One impact of a neutral 15 eV Ar atom on reconstructed amorphous SiO2 with F (incident along the normal, aimed at a point 0.1 Å from the highest atom, which is F, on a line that passes 0.10 Å from F 0.8 Å above the top and 1.02 Å from Si 0.4 Å below the top, slab at 0 K, at the moment of the greatest force on the projectile) was studied in r2SCAN (remark: not checked against measurements; one trajectory, not a mean; a learned potential made the glass), where its potential energy change ΔE_pot from the resting slab and far-off projectile equals 6.39 eV. One impact of a neutral 25 eV Kr atom on bare TiN(100) (incident along the normal, on a line that passes 1.08 Å from N at the top and 1.12 Å from Ti 0.2 Å below the top, slab at 0 K, at the moment of the greatest force on the projectile) was studied in RPBE on r²SCAN geometries (remark: not checked against measurements; one trajectory, not a mean), where its potential energy change ΔE_pot from the resting slab and far-off projectile equals 12.84 eV. Within r²SCAN+rVV10 on r²SCAN geometries, one impact of a neutral 35 eV Ar atom on F- and NH-containing amorphous Si3N4 after atomic rearrangement (incidence normal to the surface, impact site 0.1 Å from the uppermost Si atom, passing 0.69 Å from F sitting 0.6 Å above the top and 0.10 Å from Si sitting 0.8 Å below the top, target at 0 K, taken at the strongest force on the projectile) (remark: not checked against measurements; one trajectory, not a mean; a learned potential made the glass) is found to have a potential energy change ΔE_pot from the resting slab and far-off projectile of 10.47 eV. One impact of a neutral 25 eV Ar atom on fluorinated monoclinic HfO2(-111), with 18.3 F per nm², after 4.6 exchanges per nm² of O for 2 F (incident along the normal, on a line that passes 0.85 Å from F 2.1 Å below the top and 1.61 Å from Hf 2.9 Å below the top, slab at 0 K, at the moment of the greatest force on the projectile) was studied in PBEsol on r²SCAN geometries (remark: not checked against measurements; one trajectory, not a mean), where its potential energy change ΔE_pot from the resting slab and far-off projectile equals 6.79 eV. One impact of a neutral 25 eV Kr atom on clean Si(100)-p(2×2) (buckled dimers) + 13.5 F/nm² (incident normal to the surface, aimed at a point 0.1 Å from the highest Si atom, on a line 1.30 Å from F 0.8 Å above the top and 1.50 Å from F 0.6 Å above the top, slab at 0 K, at the time of maximum force acting on the projectile) was studied in r²SCAN+rVV10 on r²SCAN geometries (remark: not checked against measurements; one trajectory, not a mean), where its potential energy change ΔE_pot from the resting slab and far-off projectile equals 10.09 eV. One impact of a neutral 25 eV Ar atom on 1L-WSe2 (θ = 0°, impact point 0.1 Å from the topmost atom, Se, trajectory 0.10 Å from top-level Se and 1.81 Å from W lying 1.7 Å beneath the top, T = 0 K, at the instant of maximum force on the projectile) was studied in RPBE on r²SCAN geometries (remark: not checked against measurements; one trajectory, not a mean), where its potential energy change ΔE_pot from the resting slab and far-off projectile equals 17.77 eV. Within r2SCAN, one impact of a neutral 35 eV Ar atom on free monolayer of h-BN (incident along the normal, aimed at a point 0.1 Å from the highest B atom, on a line that passes 0.10 Å from B at the top and 1.38 Å from N at the top, slab at 0 K, at the moment of the greatest force on the projectile) (remark: not checked against measurements; one trajectory, not a mean) is found to have a potential energy change ΔE_pot from the resting slab and far-off projectile of 17.39 eV. One impact of a neutral 25 eV H atom on clean (0001)-oriented ruthenium surface (perpendicular impact, aimed 0.77 Å laterally from a surface Ru at the very top and 1.30 Å from a deeper Ru 2.0 Å beneath the top, 0 K slab, at the instant of greatest force on the projectile) was studied in PBEsol on r²SCAN geometries (remark: not checked against measurements; one trajectory, not a mean; leaves out the loss to the electrons, which may be larger), where its potential energy change ΔE_pot from the resting slab and far-off projectile equals 18.37 eV. One impact of a neutral 15 eV Ar atom on W(110) loaded with 14.2 O per nm², starting from the bare surface (incident normally, aim point 0.1 Å from the uppermost atom, O, path passing O 1.2 Å above the top at 0.11 Å and W at the top at 1.60 Å, slab at 0 K, at the instant the projectile feels the largest force) was studied in r2SCAN (remark: not checked against measurements; one trajectory, not a mean), where its potential energy change ΔE_pot from the resting slab and far-off projectile equals 7.61 eV. One impact of a neutral 25 eV Ar atom on hydroxylated α-Al2O3(0001), with 15.3 bridging OH per nm² (incident along the normal, aimed at a point 0.1 Å from the highest Al atom, on a line that passes 1.63 Å from H 0.8 Å above the top and 1.67 Å from H 0.8 Å above the top, slab at 0 K, at the moment of the greatest force on the projectile) was studied in HSE06 on r²SCAN geometries (remark: not checked against measurements; one trajectory, not a mean), where its potential energy change ΔE_pot from the resting slab and far-off projectile equals 14.30 eV. One impact of a neutral 25 eV Ar atom on (2×1) O overlayer of 0.5 ML coverage on Mo(110), O in threefold hollows (incident normally, aim point 0.1 Å from the uppermost atom, O, path passing O 1.1 Å above the top at 0.10 Å and Mo at the top at 1.65 Å, slab at 0 K, at the instant the projectile feels the largest force) was studied in RPBE on r²SCAN geometries (remark: not checked against measurements; one trajectory, not a mean), where its potential energy change ΔE_pot from the resting slab and far-off projectile equals 12.01 eV. Within PBEsol on r²SCAN geometries, one impact of a neutral 25 eV Ar atom on pristine monoclinic ZrO2(-111) (incidence along the surface normal, lateral distance 0.79 Å to the O atom 1.2 Å below the top and 1.61 Å to the Zr atom 1.2 Å below the top, slab temperature 0 K, at peak projectile force) (remark: not checked against measurements; one trajectory, not a mean) is found to have a potential energy change ΔE_pot from the resting slab and far-off projectile of 11.10 eV.